Calculated properties

Calculations on Sr6GeO8 (space group Fm-3m) with GGA-PBEsol yield an electron effective mass of 0.38 mₑ.

With LDA, we obtain for InSeF (space group C2/m) an electron effective mass of 0.19 mₑ.